DFT results

r2SCAN meta-GGA gives Fe1 Hf1 Rh4 Zn2 in P4/mmm a Hf 5d contribution to N(E_F) in states per eV per Hf atom of 0.20, a Fe 3d contribution to N(E_F) in states per eV per Fe atom of 0.15, a Rh 4d contribution to N(E_F) in states per eV per Rh atom of 0.13 and a Zn 3d contribution to N(E_F) in states per eV per Zn atom of 0.006.

r2SCAN+U gives dibarium ferrite in C2/c an energy above the convex hull of 21 meV per atom and a crystal density of 5.30 g/cm³.

r2SCAN meta-GGA predicts that C3 N1 Ta4 in Pm-3m has an ε_2 at 3 eV excluding the intraband (Drude) term of 4.3 and an ε_2 at 5 eV excluding the intraband (Drude) term of 12.

r2SCAN meta-GGA predicts that ScMgZr2 in Pmm2 has an ε_2 at 3 eV excluding the intraband (Drude) term of 14 and an ε_2 at 5 eV excluding the intraband (Drude) term of 5.1.

r2SCAN meta-GGA gives Au1 Ti1 Zn6 in P4/mmm a volume per atom of 14.7 Å³ per atom.

r2SCAN meta-GGA gives Al2 Cu2 Pd1 Rh1 Ti2 in P-4m2 an ε_2 at 0.5 eV excluding the intraband (Drude) term of 7.6, an ε_2 at 0.75 eV excluding the intraband (Drude) term of 12, an ε_2 at 1 eV excluding the intraband (Drude) term of 51, an ε_2 at 1.25 eV excluding the intraband (Drude) term of 30, an ε_2 at 1.5 eV excluding the intraband (Drude) term of 27 and an ε_2 at 2 eV excluding the intraband (Drude) term of 17.

r2SCAN meta-GGA predicts that Fe7 Hf4 Si6 in Im-3m has a ΔH_f of -0.49 eV/atom.

r2SCAN+U gives Ni2 O8 P2 Sr1 in P-1 a bulk modulus K of 90 GPa.